orthorhombic AlWNbTi [No. 35] / HSE / mean atomic volume: 16.4 Å³ per atom
Au2PtZn4 [R-3m] / r²SCAN / phonon-limited in-plane resistivity ρab at room temperature: 8.255 micro-ohm cm / c-axis ρe-ph at room temperature: 21.48 micro-ohm cm / λ: 0.340 / electron MFP at room temperature: 14.84 nm
orthorhombic Ga2AlRh3Ir3Sc3 [No. 44] / GGA-PBEsol / formation energy: -0.94 eV/atom
monoclinic barium azide (BaN6) [No. 11] / SCAN+rVV10 / formation energy: -0.32 eV/atom [measured: formation enthalpy -22.2 kJ/mol, or -0.0329 eV/atom (298 K)]